First-principles data

RPBE//rev-vdW-DF2 gives Ru(tmm)(CO)3 adsorbed on Ru(0001) precovered with 10.1 O per nm² (1.59 nm² cell, tmm: trimethylenemethane) (remark: the same calculation in rev-vdW-DF2 missed its lab check on clean surfaces; an adsorbed state may be short-lived) a change in adsorption energy from the clean surface (positive if weaker) of 2.17 eV.